Simulation summary

Fe2Mg2OTe3 (#115), up-up-down-down spin configuration / DFT-PBEsol / net magnetic moment μ 0.00 μB/atom
intermetallic V4Ni3 (#191) / MACE-MPA-0 (machine-learned potential) / modulus of rigidity (Hill average) 83.64 GPa / Hill-averaged Young's modulus 215.8 GPa / C11 313.0 GPa / C12 122.2 GPa / C13 96.86 GPa / C33 289.1 GPa
Br3F (#36), under 6 GPa pressure / GLLB-SC / effective mass of electrons 0.47 mₑ
Al3N2Sb (#71) / DFT (LDA) (remark: doubtful: it relaxed to a cell whose proportions differ from the given one's by over 8%) / lowest optical-branch frequency at the BZ center (negative for an imaginary mode) -136.8 cm⁻¹
Hf2Zr2S7Se (#156), +2% uniaxial deformation along [0001] / mTASK / hole effective mass (harmonic mean over directions) 0.368 mₑ
ordered NaSe0.5S0.5 (#186), +1.6% biaxial strain parallel to (10-10), zero out-of-plane strain / GLLB-SC / effective mass of electrons 0.49 mₑ
intermetallic Au6Zn (#148), under 5 GPa pressure / DFT (r2SCAN) / unit-cell edge length a 11.89 angstrom / unit cell dimension c 2.858 angstrom / theoretical density 17.76 g cm⁻³ / average nearest-neighbor distance 2.638 angstrom / average Zn-site bond length (8 nearest neighbors) 2.693 angstrom
intermetallic W4Ni (#87) / DFT-PBEsol / cell volume per atom 14.8 A^3/atom
La3CoInS7 (P63), no spin / hybrid DFT (HSE06) (remark: doubtful: the gap is so narrow that the bands may be crossed or inverted) / calculated minimum direct energy gap 0.387 eV
intermetallic CoAu5Ga2Bi2 (#156) / DFT (r2SCAN) / formation energy from the elements 0.08 eV/atom
Zn3Se2Te (#157) / DFT-PBEsol / effective mass of electrons 0.09 mₑ
C4H6N4O3S2 (#2), ε_biax = -1.5% in the (100) plane / rVV10 (remark: doubtful) / hole effective mass (harmonic mean over directions) 5.437 mₑ
AsOF (#9), ε_biax = +3% in the (100) plane / rVV10 / effective mass of electrons 0.76 mₑ
RbNbP2O8 (C2/m) / DFT-PBEsol / calculated minimum direct energy gap 2.863 eV
R-phase NiTi (#147) / mBEEF / DOS within ~0.4 eV of EF 1.090 states/eV per atom
Ta2N (P-31m), +1.2% uniaxial strain along [1-100] / DFT (r2SCAN) / DOS within ~0.2 eV of EF 0.330 states/eV per atom / E_strain 2.052 meV/atom / uniaxial stress (tension positive) 4.426 GPa
K2VCl3F (#71), alternating spin-up and spin-down (110) planes / hybrid DFT (HSE06) / net magnetic moment μ 0.00 μB/atom
ordered HfTe0.25Se0.75 (#9), ordered Cc structure with 50% unlike-atom pairs / DFT (r2SCAN) / cell volume per atom 20.3 A^3/atom
HfNi2Al5 (I4/mmm), -4.5% biaxial strain in the (001) plane / DFT (r2SCAN) / out-of-plane strain ε⊥ for the (001) orientation 3.340 %
intermetallic Mn2Ir4InAl (#123) / DFT (r2SCAN) / C13 186.2 GPa / C33 293.0 GPa / C44 140.6 GPa / maximum site-projected spin moment 4.032 Bohr magnetons / orbital magnetic moment μL of the most magnetic species 0.078 Bohr magnetons / isotropic Poisson ratio (VRH) 0.306
titanium(IV) selenide (#166), +2.4% biaxial strain parallel to (0001), zero out-of-plane strain / DFT (LDA) (remark: doubtful: the average over energy may be far from the value at the Fermi level itself, and can even change the other way) / DOS within ~0.2 eV of EF 0.308 states/eV per atom
UBi2O6 (P-3m1) / DD-RSH-CAM / calculated minimum direct energy gap 3.575 eV
Au2Ag2Ga (P4/mbm), -1% uniaxial strain along [110] / DFT-PBEsol (remark: doubtful) / E_strain 0.635 meV/atom
Cu4Sb6N12O (#217) / HSE03 / calculated band-gap energy 0.00 eV